First-principles data

With binary-encounter-Bethe (BEB) theory on Hartree-Fock orbitals with an ωB97M-V threshold, we obtain for gaseous Cr(CO)4(SMe2) (name: tetracarbonyl(dimethyl sulfide)chromium) (remark: not checked against measurements; its ionization threshold is unsure) an electron-impact total ionization cross section (TICS) at 8 eV of 0.237 Å², an electron-impact total ionization cross section (TICS) at 10 eV of 0.916 Å², an electron-impact total ionization cross section (TICS) at 12 eV of 1.71 Å², an electron-impact total ionization cross section (TICS) at 15 eV of 3.00 Å², an electron-impact total ionization cross section (TICS) at 20 eV of 6.71 Å² and an electron-impact total ionization cross section (TICS) at 30 eV of 13.9 Å².